DFT results

ΔSCF r2SCAN predicts that the NV⁻ center in 3C-SiC with three Ge cap atoms under (−2, −2, +0.5)% strain has a 0–0 transition energy of 1.115 eV.